Calculated properties

When Pb8SeTe7 (C2/m) (under uniaxial strain of +1.6% in the [010] direction) is calculated with DFT-PBE, the orientationally averaged effective hole mass (harmonic average) is 0.132 m_0, the energy relative to the unstrained structure is 1.237 meV per atom and the axial stress under uniaxial loading (tensile positive) is 0.723 GPa.

When Zn2PbS2Se (P3m1) (using the HgZn2S2Se cell parameters) is calculated with DFT-PBE, the orientationally averaged effective hole mass (harmonic average) is 0.905 m_0.

We ran DFT (LDA) on Ge2SSe (Pmn2_1) and found that its orientationally averaged effective hole mass (harmonic average) is 0.307 m_0.

When zinc-blende ZnS (F-43m) (+2.4% biaxial strain in the (001) plane, other dimensions held) is calculated with GLLB-SC, the orientationally averaged effective hole mass (harmonic average) is 0.408 m_0. In the lab, unstrained ZnS (zincblende, F-43m) shows a hole mass of 0.59 m_e (300 K).

When Cu2GaAlO4 (copper gallium aluminum oxide) (P-3m1) is calculated with DFT-PBEsol (remark: doubtful), the orientationally averaged effective hole mass (harmonic average) is 7.313 m_0.

When YSc2AlN4 (yttrium scandium aluminum nitride) (I-4m2) is calculated with revPBE, the orientationally averaged effective hole mass (harmonic average) is 0.341 m_0.

When HgCl (mercury chloride) (I4/mmm) (+2% biaxial strain in (100), no Poisson relaxation) is calculated with r²SCAN+D3(BJ) (remark: doubtful), the orientationally averaged effective hole mass (harmonic average) is 1.380 m_0.

We ran DFT-PBE on marcasite FeS2 (Pnnm) (remark: doubtful) and found that its orientationally averaged effective hole mass (harmonic average) is 0.884 m_0.

We ran DFT-PBE on In2GaAlO6 (indium gallium aluminum oxide) (R3) and found that its orientationally averaged effective hole mass (harmonic average) is 1.931 m_0.

When RbCdI3 (rubidium cadmium iodide) (P6_3mc) is calculated with DFT (LDA) (remark: doubtful), the orientationally averaged effective hole mass (harmonic average) is 0.589 m_0.

We ran DFT-PBE on a sheet of Sb2OTe2 (+1.5% biaxial strain in its plane) and found that its orientationally averaged effective hole mass (harmonic average) is 0.483 m_0, its energy relative to the unstrained structure is 2.452 meV per atom and its average in-plane stress σ2D (+ tensile, − compressive) is 0.544 N/m.

We ran DFT-PBEsol on ScBiIn2O6 (scandium bismuth indium oxide) (P-3m1) and found that its orientationally averaged effective hole mass (harmonic average) is 1.583 m_0.

We ran DFT-PBE on Ba3SrHf2O8 (barium strontium hafnium oxide) (Amm2) and found that its orientationally averaged effective hole mass (harmonic average) is 1.702 m_0.

We ran r²SCAN+rVV10 on PbSbS2Br (C2/m) (+2% uniaxial strain along [100], other dimensions held) and found that its orientationally averaged effective hole mass (harmonic average) is 0.987 m_0, its energy relative to the unstrained structure is 1.822 meV per atom and its axial stress under uniaxial loading (tensile positive) is 1.018 GPa.

We ran DFT-PBE on GeSi3O8 (C2/m) (+1% biaxial strain in the (001) plane, other dimensions held) and found that its orientationally averaged effective hole mass (harmonic average) is 1.327 m_0.

When PbBaF2I2 (R-3m) is calculated with RPBE, the orientationally averaged effective hole mass (harmonic average) is 2.717 m_0, the second-order elastic constant C11 is 30.75 GPa, the second-order elastic constant C12 is 18.60 GPa, the second-order elastic constant C13 is 4.49 GPa and the second-order elastic constant C33 is 8.05 GPa.